Computed values

Within optB88-vdW, Na₂PbI₄ [#65] (remark: doubtful: it includes the strain energy of another functional's geometry) is found to have a heat of formation of -1.45 eV atom⁻¹. LuSc₃H₄O₄Se₄ [#8] was studied in MACE-MPA-0+D3(BJ) (machine-learned potential), where its polycrystalline shear modulus in the Voigt-Reuss-Hill approximation equals 32.40 GPa, its Hill-averaged Young's modulus equals 84.75 GPa, its highest Γ-point phonon frequency of the simulation cell equals 3271 1/cm, its ΔE_mix vs. P21/m LuHOSe and P21/m ScHOSe equals 1.678 meV atom⁻¹, its Poisson's ratio νH in the Hill approximation equals 0.308 and its longitudinal wave velocity of the polycrystalline aggregate equals 4.814 km/s. The (11-20) surface of RbWCl₆ [#166] (14.2 Å film) was studied in r2SCAN+SOC, where its DOS within ~0.2 eV of EF equals 1.126 states/eV per atom. A 2D sheet of Hf₂Sn₂PtSe₁₀ [#8] (2 layers) was studied in rVV10, where its energy of cleavage equals 0.41 J/m^2. The Bi_S defect in Al₄TeSe₂S [#156] (1 in 4) was studied in rev-vdW-DF2 (remark: doubtful: the moment doesn't fit the electron count, so bands are partly filled on this k-mesh), where its M_tot per cell equals 0.563 Bohr magnetons and its highest spin moment of any atom equals 0.120 Bohr magnetons. GdPtP [#187] was studied in GGA-PBEsol, where its cell parameter a equals 4.107 Å, its c-axis length equals 3.876 Å, its mass per unit volume equals 11.24 g/cm^3, its mean distance to the closest neighbouring atom equals 2.601 Å and its separation of the closest pair of atoms equals 2.371 Å. BaSrPtSi [#160] was studied in GGA-PBEsol, where its volume per atom equals 33.6 A^3/atom. CdGaAsS [#160] was studied in HSE, where its cell parameter a equals 4.062 Å, its c-axis length equals 20.22 Å, its mass per unit volume equals 4.984 g/cm^3, its mean distance to the closest neighbouring atom equals 2.424 Å and its mean nearest-neighbour (NN) distance of gallium for a coordination number of 4 equals 2.435 Å. Within GGA-PBEsol, Tl3AsSe2S [Cm] is found to have a heat of formation of -0.27 eV atom⁻¹. Al7P5As2 [Cm] was studied in r²SCAN, where its cell parameter a equals 17.05 Å, its lattice parameter b equals 3.915 Å and its c-axis length equals 9.583 Å. Mn₂NiPd [#123] was studied in DFT-LDA, where its magnetic moment equals 2.11 Bohr magnetons per atom. The neutral v_Pd defect (11-fold site) in YPd₅Si [#123] (28-atom cell, from the pure elements) was studied in DFT-LDA (remark: doubtful: it includes the strain energy of another functional's geometry), where its energy of formation equals 2.18 eV. Within r²SCAN, GaAlNP [#31] is found to have a computed ε(lowest unoccupied) − ε(highest occupied) of 0.000 eV. Within r²SCAN, the (100) surface of Zr₄NiGe [#97] (13.0 Å film) is found to have a specific surface energy of 2.11 J/m^2. Within r²SCAN, the (110) surface of K₃BAs₂ [#15] (12.6 Å film) is found to have an ionization energy of 2.95 eV. Within vdW-DF2, the neutral v_Cd defect (site 5 of 6) in Cd₃STe₂ [#156] (48-atom cell, from the pure elements) (remark: doubtful: it includes the strain energy of another functional's geometry) is found to have an energy of formation of 1.13 eV. Within r²SCAN, TaRuRh2 [Cmcm] is found to have a volume per atom of 14.5 A^3/atom. The (010) surface of Nb₂W₂Mo [#42] (6.8 Å film) was studied in r²SCAN, where its WF equals 4.75 eV. The Y_Sr defect (next to 10 Ca and 2 Sr) in ordered Sr₀.₃₇₅Ca₀.₆₂₅ [#65] (16.7% Y) was studied in r²SCAN, where its DOS within ~0.4 eV of EF equals 1.215 states/eV per atom. The Sc_W defect (site 2 of 2) in TiW₂NbO₈ [#25] (1 in 4) was studied in HSE, where its DOS within ~0.4 eV of EF equals 0.210 states/eV per atom. Within SevenNet-0 (machine-learned potential), C substituting for O (next to 2 Sn) in Ba3ScSn2O9 [P-3m1] (1 in 18) is found to have a substitutional energy of 6.49 eV. Within PBE0-1/3, the Nb_Zn defect in ZnGeO₃ ilmenite (1 in 8) is found to have a computed largest spacing between adjacent energy levels near the Fermi level of 4.322 eV, a M_tot per cell of 3 Bohr magnetons and a highest spin moment of any atom of 1.694 Bohr magnetons. Within EAM (force field), Pt₅Ni₄Cu [#123] is found to have a bulk modulus B of 211 GPa. Pt substituting for Ir in D019 WIr3 [P63/mmc] (1 in 18) was studied in DFT-LDA (remark: doubtful: it includes the strain energy of another functional's geometry), where its substitutional energy equals 0.39 eV.